Ca2Mg9La (C2/m), Zn substituting for Mg (site 3 of 3), 1 in 27 / r2SCAN / density of states N(E) averaged over approximately E_F ± 0.4 eV: 0.608 states/eV per atom
Ag₆Mg₅Y (P2/m), substitutional In on the Mg site (site 1 of 3), In doping level: 20% / PBEsol / density of states N(E) averaged over approximately E_F ± 0.4 eV: 0.283 states/eV per atom